1. Ba6SiGeO2 (No. 121), +3% axial strain in the [110] direction: r²SCAN strain energy Es 4.493 meV atom⁻¹, uniaxial tensile stress (negative in compression) 1.620 GPa